bare Ru(0001), reaction Ru(tmm)(CO)3 → Ru(tmm)(CO)2* + CO* (Ru(tmm)(CO)3 = tricarbonyl(trimethylenemethane)ruthenium) at a full inhibitor layer of 1,2,4-triazole (bound by triazole → C2H3N3*; 3.8 per nm²), less one molecule per cell,, 1.57 nm² cell, gas at 10 Pa / transition-state theory on r²SCAN+rVV10 (remark: not checked against measurements; from a constrained structure, not a true saddle; the inhibitors move aside, over an unknown barrier; the top may be a constrained point on the way into the layer; with estimated vibrations) / log10 of net reaction events per site per second at 150 °C, disregarding competing reactions 4.2 / log10 of net reaction events per site per second at 250 °C, disregarding competing reactions 4.2 / log10 of net reaction events per site per second at 350 °C, disregarding competing reactions 3.8